{"compound": "BN", "space_group": "F-43m", "system": "Si on B's site next to Si on B's site, charge 0, atom: Si with 4 N at 1.71 to 1.81 Å and 1 Si at 2.18 Å, part of the defect", "method": "r2SCAN ΔSCF", "remark": "such values missed their lab check; the frozen core may make Si's shifts 10 to 20% too large", "core-level Si 2p binding-energy shift (relative to Si on B's site at charge +1) [eV]": -2.36, "initial-state part of the Si 2p shift (relative to Si on B's site at charge +1) [eV]": -1.91, "final-state (screening) part of the Si 2p shift (relative to Si on B's site at charge +1) [eV]": -0.45}
{"compound": "amorphous mixed oxide of indium, gallium and zinc in the atomic proportions 3:2:1", "system": "O atom (bonded to 2 Ga and 2 Zn; 3.21 Å from the defect) at an O vacancy (charge 0; the missing O was bonded to 3 In and 1 Zn; nearest metals In at 1.9 Å, Zn at 1.9 Å, In at 2.1 Å, In at 3.2 Å and Zn at 3.5 Å)", "method": "DFT (r2SCAN)", "remark": "such values missed their lab check; a learned potential made the glass; it may ionize in a larger cell", "quadrupole coupling C_Q of ¹⁷O [MHz]": 2.99, "field-gradient asymmetry η": 0.71}
{"compound": "amorphous mixed oxide of indium, gallium and zinc in the atomic proportions 3:1:2", "system": "O atom (bonded to 1 In, 1 Ga and 2 Zn; to 1 In, 1 Ga and 1 Zn without the defect; 3.69 Å from the defect) at an O vacancy holding one H (charge -1; as H on metal; the missing O was bonded to 1 In and 2 Zn; nearest metals Zn at 1.8 Å, In at 1.9 Å, Zn at 1.9 Å, In at 3.1 Å and Ga at 3.5 Å)", "method": "HSE06 on r2SCAN geometries", "remark": "such values missed their lab check; a learned potential made the glass; it may ionize in a larger cell; metals trap two of the electrons, and in HSE06 such forms are almost never as stable as charge +1", "quadrupole coupling C_Q of ¹⁷O [MHz]": 4.18}
{"compound": "thermal (non-plasma) ABC-type ALD of Pt onto Pt(111) with sequential Pt(CH₃)₂(cod), HI and H₂ exposures in that order", "system": "doses: 10 Pa for 2 s then 100 Pa for 10 s then 100 Pa for 10 s, with 5 s purges, cod: 1,5-cyclooctadiene", "method": "a mean-field microkinetic model on optB88-vdW//rev-vdW-DF2 (worse than guessing on published processes)", "remark": "this model missed its lab check; the precursor already loosens a ligand as it lands; the model has no sink for the precursor's carbon, so any that stays limits growth; no growth of Pt; that may be false, as this functional puts deposition too far uphill", "net Pt growth per cycle (100 °C) [atoms/nm²]": 0.00}
{"compound": "hexagonal La2O3", "space_group": "P-3m1", "system": "Co migration by the interstitial mechanism, path: the lowest for long-range travel within one plane, charge +1", "method": "DFT (r2SCAN)", "remark": "the supercell may bias an open shell's anisotropy; not checked against measurements", "slope of the migration barrier with tensile biaxial strain in the (001) plane [meV/%]": -71, "slope of the migration barrier with tensile strain under uniaxial stress along [100] (minimum over orientations) [meV/%]": -40, "slope of the migration barrier with tensile strain under uniaxial stress along [100] (maximum over orientations) [meV/%]": 36}
{"compound": "amorphous mixed oxide of indium, gallium and zinc in the atomic proportions 2:3:1", "system": "O atom (bonded to 1 In, 1 Ga and 1 Zn; 2.02 Å from the defect) at interstitial H (charge -1; as a hydroxyl; nearest metals Ga at 2.3 Å, Zn at 2.5 Å, Zn at 2.8 Å, Ga at 2.9 Å and In at 2.9 Å)", "method": "DFT (r2SCAN)", "remark": "such values missed their lab check; a learned potential made the glass; it may ionize in a larger cell; metals trap two of the electrons, and in HSE06 such forms are almost never as stable as charge +1", "quadrupole coupling C_Q of ¹⁷O [MHz]": 4.22, "field-gradient asymmetry η": 0.56}
{"compound": "ferroelectric LiTaO3", "space_group": "R3c", "system": "Fe on Li's site, in the growth that favours it most, with chemical potentials relative to the elements of 0 eV for Fe and -2.4 eV for Li", "method": "r2SCAN with HSE06 band edges", "remark": "not checked against measurements", "formation energy with Fermi level at valence band top (charge +4) [eV]": -9.39, "formation energy with Fermi level at valence band top (charge +3) [eV]": -7.95, "formation energy with Fermi level at valence band top (charge +2) [eV]": -6.66, "formation energy with Fermi level at valence band top (charge +1) [eV]": -3.35, "formation energy with Fermi level at valence band top (charge 0) [eV]": 1.26, "formation energy with Fermi level at valence band top (charge -1) [eV]": 6.31}
{"compound": "gallium zinc oxide (amorphous, 1 Ga per 5 Zn)", "system": "Zn atom (neighbours O at 1.90, 1.92 and 2.00 Å; H at 1.69 Å; nearest metal Zn at 2.77 Å; 1.69 Å from the defect) at interstitial H (charge -1; as H on metal; nearest metals Zn at 1.7 Å, Ga at 1.8 Å, Zn at 2.2 Å, Zn at 3.0 Å and Zn at 3.1 Å)", "method": "r2SCAN ΔSCF", "remark": "not checked against measurements; a learned potential made the glass; usually not the lowest form at this charge; without the cell's charged background, about 0.2 eV higher per unit of positive charge", "core-level Zn 2p binding-energy shift (relative to its element's mean in the defect-free film) [eV]": -0.23}
{"compound": "regular Si-Si bond with added 2 H near the interface of SiO2 on relaxed Si0.25Ge0.75(001)", "system": "located in Si₀.₂₅Ge₀.₇₅, interface 2 at a distance of 0.7 Å", "method": "TASK", "remark": "one site in one model; one charge is only metastable; the passivant doesn't stay bonded at the defect; the defect moves or rebonds away from this site; the same calculation in HSE06 missed its lab check", "transition level above valence band of Si0.25Ge0.75 (+2/+1) [eV]": -0.54, "transition level above valence band of Si0.25Ge0.75 (+1/0) [eV]": -3.52}
{"compound": "reaction Al(N(CH3)2)3* → Al(N(CH3)2)2* + N(CH3)2* on Al/Ni-terminated NiAl(110) precovered with 21.9 Ni per nm²", "system": "supercell area of 1.64 nm²", "method": "harmonic transition-state theory on rev-vdW-DF2", "remark": "this method missed its lab check on clean surfaces' barriers; the program warned about an electronic state; may be too fast, as any rise to the separated fragments isn't counted", "log10 of the forward rate constant in s⁻¹ (200 °C)": 8.6, "log10 of the forward rate constant in s⁻¹ (300 °C)": 9.5, "log10 of the forward rate constant in s⁻¹ (400 °C)": 10.1, "log10 of the reaction probability per collision from the gas (300 °C)": 0.0}
{"compound": "GaAs (gallium arsenide)", "system": "H interstitial paired with a S-on-As substitution (Hᵢ–S_{As}), charge 0, atom: As with 4 Ga at 2.42 to 2.46 Å, 2.9 Å from the defect", "method": "r2SCAN ΔSCF", "remark": "such values missed their lab check; one k-point can split like atoms by about 0.3 eV", "core-level As 3d binding-energy shift (relative to the perfect crystal) [eV]": -0.13, "initial-state part of the As 3d shift (relative to the perfect crystal) [eV]": -0.15, "final-state (screening) part of the As 3d shift (relative to the perfect crystal) [eV]": 0.02}
{"compound": "*CH₂CH₂CO → *CHCH₂CO + *H over Ir(100)", "method": "r2SCAN+rVV10//rev-vdW-DF2", "remark": "the same calculation in rev-vdW-DF2 missed its lab check", "activation barrier from the adsorbed reactant [eV]": 0.36}
{"compound": "wurtzite InN", "space_group": "P63mc", "system": "Si on In's site, charge +1, no free-carrier scattering, 1e20 defects/cm³, averaged over directions", "method": "PBEsol (partly with r2SCAN force constants) + T-matrix and Boltzmann transport", "remark": "the same calculation in r2SCAN missed its lab check on dopants that give free carriers; the host's gap nearly or wholly closes in this functional", "lattice thermal conductivity at 300 K (with only the defect's mass change) [W/(m K)]": 69.1}
{"compound": "Os₂Al₃", "space_group": "#139", "system": "unsupported nanowire of diameter 0.99 nm with its axis along [110], made, 25 atoms/cell, cell formula Al₁₅Os₁₀", "method": "RPBE on rescaled r2SCAN geometries", "remark": "partly reconstructed from the ideal cut; functionals differ widely on its moments", "density of states at the Fermi level [states/(eV atom)]": 0.743}
{"compound": "gallium zinc oxide (amorphous, 1 Ga per 2 Zn)", "system": "Ga atom (bonded to 4 O at 1.81 to 1.86 Å), melt-quench model no. 3, without defects", "method": "HSE06 on r2SCAN geometries", "remark": "such values missed their lab check; a learned potential made the glass", "quadrupole coupling C_Q of ⁷¹Ga [MHz]": -14.1}
{"compound": "fluorinated monoclinic HfO2(-111), with 18.3 F per nm²", "system": "surface Hf atom (bonded to 4 F and 4 O, and to N of the adsorbate; 2.5 Å below the adsorbate-free surface's top heavy atom) beside intact adsorbed benzotriazole, coverage 0.76 per nm²", "method": "HSE06 ΔSCF on r2SCAN+rVV10 geometries", "remark": "its lab check passed, but had no case like this; the surface is metastable, as it has a lower form; a bond of the surface opens; less sure for a transition metal in a compound", "core-level Hf 4f7/2 binding-energy shift (relative to the substrate's own line) [eV]": 1.10}
{"compound": "monoclinic (P21/c) Hf0.5Zr0.5O2 with Sc on 9.38% of the cation sites and P on 9.38% of the cation sites", "system": "stress-free, one quasi-random Hf13Zr13Sc3P3O64 cell", "method": "r2SCAN+rVV10", "monoclinic angle [degrees]": 101.1, "volume per cation site [Å³]": 34.99}
{"compound": "W (tungsten)", "space_group": "#229", "system": "ordered Mg-for-W substitution (1 per 16 W sites), W₁₅Mg (Pm-3m), neutral cell, [100] uniaxial tension with lateral and shear stresses relaxed", "method": "DFT (r2SCAN)", "true tensile stress (at 15% tensile strain) [GPa]": 27.9, "true tensile stress (at 17.5% tensile strain) [GPa]": 27.5, "true tensile stress (at 20% tensile strain) [GPa]": 25.9}
{"compound": "gaseous Ru(CO)(tBu-dad)⁻", "system": "doublet, anion of: carbonyl(1,4-di-tert-butyl-1,4-diazabutadiene)ruthenium", "method": "ωB97X-D3(BJ)", "Ru-C distance (center to ligand) [Å]": 1.834, "shortest Ru-N distance (center to ligand) [Å]": 1.970, "longest Ru-N distance (center to ligand) [Å]": 2.025, "smallest C-Ru-N angle [degrees]": 102, "largest C-Ru-N angle [degrees]": 177, "N-Ru-N angle [degrees]": 82}
{"compound": "Cl/Ge(001)-(2×1), Cl-covered everywhere but the reaction site", "system": "reaction SiHCl3(g) → SiCl3* + H* (dissociative adsorption) at the two atoms of one dimer (bare Ge and bare Ge), 2.56 nm² supercell", "method": "transition-state theory on HSE06-D3(BJ)//r2SCAN+rVV10 with a ωB97M-V cluster correction", "remark": "r2SCAN+rVV10 missed its lab check on barriers", "log10 of the rate of crossing the barrier in s⁻¹ (from the gas at 1 Torr, per free site, 300 °C)": -4.0, "log10 of the rate of crossing the barrier in s⁻¹ (from the gas at 1 Torr, per free site, 400 °C)": -3.2, "log10 of the rate of crossing the barrier in s⁻¹ (from the gas at 1 Torr, per free site, 500 °C)": -2.7, "log10 of the rate constant of crossing the barrier in s⁻¹ (from the adsorbed state, 300 °C)": 0.8, "log10 of the rate constant of crossing the barrier in s⁻¹ (from the adsorbed state, 400 °C)": 2.5, "log10 of the rate constant of crossing the barrier in s⁻¹ (from the adsorbed state, 500 °C)": 3.7}
{"compound": "beta-silicon nitride", "system": "Si-on-N antisite paired with a C-on-N substitution (Si_{N}–C_{N}), charge +1, spin 1/2, on the N site with 3 Si at a mean 1.73 Å and the N site with 3 Si at a mean 1.73 Å, about C1 symmetry, nucleus: Si with 3 N at 1.71 to 1.72 Å and 1 Si at 2.21 Å, 2.21 Å from the atom with the most spin", "method": "r2SCAN on HSE06 geometries", "remark": "this charge is never the stable one", "net spin on the atom (in its Voronoi cell) [electrons]": 0.028}
{"compound": "(101) surface of α-cristobalite SiO₂ bearing 2.4 trimethylsiloxy and 2.4 OH groups per square nanometer", "system": "Cl atom (in Cl2OS; bonded to S; Cl-S 2.06 Å) of reacted SOCl2 (turned into CH3Cl2OS (with CH3 from the slab, on Si)), 0.61 nm⁻² coverage", "method": "r2SCAN+rVV10", "remark": "one of several forms of this termination; other products may be lower", "height above the adsorbate-free surface's top heavy atom [Å]": -0.4}
{"compound": "Ga-P hydrolysis step in acidic wet etching of GaP (modeled by the Ga(OH)₂(H₂O)-PH₂ cluster) with aqueous H₃O⁺", "system": "etchant 1 mol dm⁻³, 1 additional explicit solvent water, hydrolytic cleavage", "method": "r2SCAN-D4/SMD//B3LYP-D4", "remark": "this method missed its lab check; includes the metal's uptake of water; the metal may hold too few waters; with so few waters the separated reactants lie too high, so the etchant seems too reactive", "Gibbs energy of the product complex relative to the separated reactants (25 °C) [kJ/mol]": -14.1}
{"compound": "N substituting for O, with F added, near the a-SiO₂/a-InGaZnO₄ interface", "system": "distance from interface 1 into the amorphous InGaZnO₄: 3.0 Å", "method": "HISS", "remark": "one site in one model; includes a wider rearrangement of the stack; an unsure charge correction; its depth differs with its charge; not checked against measurements", "passivation reaction energy (negative if exothermic) exchanging atoms with F2 molecules (Fermi level at mid-gap of amorphous InGaZnO4) [eV]": -2.32, "passivation reaction energy (negative if exothermic) from HF, releasing 1/2 H2 (Fermi level at mid-gap of amorphous InGaZnO4) [eV]": 0.72}